When InGa$_{2}$Al$_{2}$P$_{2}$As$_{3}$ (Pm) is calculated with r²SCAN, the electron effective mass m* is 0.12 m0.
When cubic CsPbBr3 (Pm-3m) is calculated with GGA-PBE, the electron effective mass m* is 0.23 m0.
When a 2D sheet of LiO$_{4}$I (I4$_{1}$/a) (5-layer-thick film) is calculated with PBE+D3(BJ), the electron effective mass m* is 0.66 m0.
When a sheet of WMoSe3Te (C2/m) (1 layer) is calculated with vdW-DF2, the electron effective mass m* is 0.51 m0.
When Sb$_{4}$S$_{3}$Te$_{3}$ (P2$_{1}$/m) is calculated with r2SCAN+D3(BJ), the electron effective mass m* is 0.23 m0.
When In$_{4}$SnGeSi$_{2}$O$_{14}$ (Cm) is calculated with LAK, the electron effective mass m* is 0.32 m0.
When a sheet of 2H-WSSe (P63mc) (2 layers) is calculated with GGA-PBE, the electron effective mass m* is 0.61 m0.
When Pb2SeSO6 (#6) is calculated with GGA-PBEsol, the electron effective mass m* is 0.56 m0.
When HfSSe (C2/m) is calculated with LDA, the electron effective mass m* is 0.44 m0.
We ran r²SCAN on Cs$_{3}$SnPb$_{2}$Br$_{9}$ (P$\bar{3}$m1) and found that its electron effective mass m* is 0.20 m0.
We ran GGA-PBEsol on K3SbSe4 (R3c) and found that its electron effective mass m* is 0.63 m0.
When a 2D sheet of InTe (P6$_{3}$/mmc) (3-layer-thick film) is calculated with LDA, the electron effective mass m* is 0.11 m0.